First-principles data

formula & space group & theory & ΔH_f [eV atom⁻¹] & lab value \\
\hline
LiLaGeSe4 & P21/m & DFT (PBEsol) & -1.06 & - \\
NaBa₃Ir₄ & P6₃/mmc & r2SCAN+rVV10 & -0.07 & - \\
CdSb₂Br₂ & R3̄m & r2SCAN+rVV10 & -0.59 & - \\
MoO₃·H₂O & P2₁ & r2SCAN+rVV10 & -1.66 & H2MoO4 (phase not stated): formation enthalpy -250 kcal/mol (298 K) \\
Tl3FeI2F4 & P4/mmm & DFT (r2SCAN) & -1.73 & - \\
LiTe3 & I4/mmm & r2SCAN+rVV10 & -0.38 & - \\
K₄OBr₂ & I4/mmm & DFT (r2SCAN) & -1.64 & - \\
Nb2NCl2 & R-3m & rev-vdW-DF2 & -1.26 & - \\